DD-RSH-CAM gives the S vacancy (V_{S}) in rock-salt MgS [Fm-3m, no. 225] (remark: further charges may be stable) a (+/2+) CTL above the VBM of 2.50 eV, a (+/2+) CTL below the CBM of 1.96 eV, a (0/+) CTL above the VBM of 2.95 eV and a (0/+) CTL below the CBM of 1.50 eV.
HSE06 gives the (0 0 1) face of Tl2Te3 [C2/c, no. 15] (outermost layer Te, subsurface Te and Tl, from the bulk band edges) an ionization potential (IP) of 5.1 eV.
DD-RSH-CAM gives substitutional Pm on the Te site (Pm_{Te}) in Cu10Te4S13 [Cm, no. 8] (site 2a at 0.21 0 0.53) (remark: 4f levels left out) a (+/2+) CTL above the VBM of 0.52 eV, a (+/2+) CTL below the CBM of 0.96 eV, a (-/+) CTL above the VBM of 0.73 eV and a (-/+) CTL below the CBM of 0.76 eV.
r2SCAN predicts that a chemically disordered alloy of WxMo1−xB (x = 0.25) [I4_1/amd, no. 141] has a formation energy per atom of -0.5 eV/atom.
HSE06 predicts that interstitial O (O_{i}) in TiSi2O6 [C2/c, no. 15] (remark: further charges may be stable) has a (0/2+) CTL above the VBM of 1.65 eV, a (0/2+) CTL below the CBM of 3.56 eV, a (2-/0) CTL above the VBM of 3.33 eV and a (2-/0) CTL below the CBM of 1.89 eV.
r2SCAN+rVV10 predicts that Ta2CTeSe [P3m1, no. 156] has an exfoliation energy of 28.2 meV Å⁻², an E_exfoliation of 55 meV per atom, a monolayer DOS at EF of 0.19 per eV per atom, a monolayer band overlap of 0.36 eV and a vacuum level shift ΔE_vac across the layer of 0.91 eV.
r2SCAN gives a neutral Nb vacancy in Nb4BC2 [Cmcm] (site 8f at 0 0.27 0.62, Nb-rich) an E_f (unrelaxed) of 4.86 eV and a change in net magnetisation of 0.0 Bohr magnetons.
r2SCAN with HSE06 band edges gives a Ca antisite on the vanadium site (Ca_{V}) in V2Ca2O7 [C2/m, no. 12] an unpaired-spin count for q = +3 of 0.00, an unpaired-spin count for q = +2 of 1, an unpaired-spin count for q = +1 of 0.00, an unpaired-spin count for q = -1 of 0.00, an unpaired-spin count for q = -2 of 1 and an unpaired-spin count for q = -3 of 0.00.
DD-RSH-CAM gives substitutional Li on the Hg site (Li_{Hg}) in HgMg2S3 [Fdd2, no. 43] a (-/+) CTL above the VBM of 1.22 eV and a (-/+) CTL below the CBM of 2.27 eV.
r2SCAN with HSE06 band edges predicts that the Ge vacancy (V_{Ge}) in ordered Ge0.4375Si0.5625 [Pm, no. 6] (site 1a at 0.63 0 0.63) has a spectral width of the emission at T = 300 K (h⁺ capture, initial q = -2) of 0.21 eV.
r2SCAN+rVV10 with HSE06 band edges gives the Sr vacancy (V_{Sr}) in LaSrSbTe [R3m, no. 160] a spectral width of the emission at T = 300 K (h⁺ capture, initial q = +1) of 0.29 eV.
r2SCAN with HSE06 band edges gives substitutional Mg on the Dy site (Mg_{Dy}) in DyI3O9 [P2_1/c, no. 14] (remark: further charges may be stable) a number of unpaired electrons outside 4f shells in charge state 0 of 1 and a number of unpaired electrons outside 4f shells in charge state -1 of 0.00.
r2SCAN with HSE06 band edges gives a Ba antisite on the Hf site (Ba_{Hf}) in HfBa3F10 [Cmcm, no. 63] a (2-/-) CTL above the VBM of 2.12 eV and a (2-/-) CTL below the CBM of 6.83 eV.
HSE06 gives substitutional Mn on the Ga site (Mn_{Ga}) in Ga5P3Se3 [Pmm2, no. 25] a (-/0) CTL above the VBM of 0.43 eV and a (-/0) CTL below the CBM of 1.16 eV.
HSE06 predicts that the (1 1 0) face of zircon-type VLuO4 [I4_1/amd, no. 141] (outermost layer 2 O, subsurface LuV, from the bulk band edges) has an ionization potential (IP) of 9.1 eV.
r2SCAN predicts that the (10-10) face of AlCoFe [P3m1, no. 156] (outermost layer CoAl, subsurface FeCo and, on the other side, outermost layer FeAl, subsurface FeCo) has an average surface energy of 2.40 J/m2 and a mean direction-averaged surface stress (tensile positive) of 2.4 N/m.
r2SCAN gives the (0001) face of Al2CaAs2O7 [R32, no. 155] (outermost layer half a layer of Ca, subsurface 3 O) a displacement of surface calcium atoms away from the middle of the slab of -0.86 Å.
r2SCAN gives the (0 0 1) face of Zr5ScN6 [C2/m, no. 12] (outermost layer half a layer of ScZr2, subsurface 3 N) a displacement of surface scandium atoms away from the middle of the slab of -0.20 Å and a displacement of surface zirconium atoms away from the middle of the slab of -0.27 Å.
r2SCAN gives a dilute Fe dopant in Ni2Si [Pnma, no. 62] (remark: it replaces Ni) a dissolution energy at saturation of 0.22 eV, a volume difference relative to the pure host of 1.1 Å³ per solute atom and an impurity magnetic moment of 2.0 Bohr magnetons.
r2SCAN+U+rVV10 gives Mn2CoO6 [P-31m, no. 162] an exfoliation energy of 21.0 meV Å⁻², an E_exfoliation of 49 meV per atom, an exfoliation energy from a more stable stacking of 21.9 meV Å⁻² and an ionization potential (IP) of the isolated layer of 8.83 eV.
r2SCAN+rVV10 gives the (0001) surface of TlErS2 [R-3m] (ending in half a plane of Tl over S, from the bulk band edges) (remark: 4f levels left out) an ionization potential (IP) of 4.0 eV.
HSE06 predicts that Cu3Se2O6Cl2 [C2/m, no. 12] has a calculated monolayer band gap of 3.29 eV.
r2SCAN gives the (0 1 0) face of Cs2RbCoC6N6 [P2_1/c, no. 14] (outermost layer N (out of CN2), subsurface CN (out of CN2), C, Cs, N, C, RbCo, C, N, Cs, C, CN2, CN2 and C, from the bulk band edges) an ionization potential (IP) of 7.6 eV.
r2SCAN+rVV10 predicts that the (01-11) face of Bi2Se [P-3m1, no. 164] (outermost layer Se, subsurface Bi) has an isotropic surface stress f (tensile positive) of 0.2 N/m.
r2SCAN+rVV10 with HSE06 band edges predicts that substitutional Ni on the Si site (Ni_{Si}) in SiSe2 [I-42d, no. 122] has a spectral width of the emission at T = 300 K (h⁺ capture, initial q = -2) of 0.29 eV.
r2SCAN gives the (0001) face of Ir2B3 [P6_3/mmc, no. 194] (outermost layer half a layer of B, subsurface Ir) a displacement of surface boron atoms away from the middle of the slab of -0.67 Å.
r2SCAN with HSE06 band edges predicts that Au on Ga's site in β-Ga2O3 [C2/m] (site 4i at 0.34 0 0.19, in the growth that favours it most) has a formation energy (charge +2, Fermi level at VBM) of -0.47 eV, a formation energy (charge +1, Fermi level at VBM) of 0.98 eV, a formation energy (charge 0, Fermi level at VBM) of 3.24 eV, a formation energy (charge -1, Fermi level at VBM) of 6.51 eV and a formation energy (charge -2, Fermi level at VBM) of 10.05 eV.
r2SCAN predicts that the (1 0 0) face of Ta2Si [I4/mcm, no. 140] (outermost layer half a layer of Ta, subsurface Si) has a vacuum work function of 4.0 eV.
DD-RSH-CAM gives substitutional Be on the Si site (Be_{Si}) in 4H-SiC (site 2b at 1/3 2/3 0.25) a PL FWHM (300 K, electron capture, initial charge -1) of 0.55 eV.
r2SCAN gives the (1 1 0) face of L12 Al3Hf (outermost layer half a layer of Al, subsurface HfAl) a vacuum work function of 4.2 eV.
r2SCAN+rVV10 gives Sr(ClO4)2·4H2O [P-1, no. 2] a volume of 10 Å^3/atom.
r2SCAN+rVV10 with HSE06 band edges gives the O vacancy (V_{O}) in SnI4O12 [P-1, no. 2] (site 2i at 0.27 0.14 0.55) (remark: further charges may be stable) a zero-phonon line for electron capture in charge state +2 of 2.30 eV, an E_rel (e⁻ capture at q = +2) of 1.36 eV, a mean phonon energy Eph for capture of an electron by the +2 charge state of 26 meV, a lower bound on the Huang–Rhys factor S for electron capture in charge state +2 of 52.0, a classical barrier for nonradiative electron capture in the +2 charge state of 0.16 eV and a luminescence peak if a centre of charge +2 captures an electron radiatively of 0.94 eV.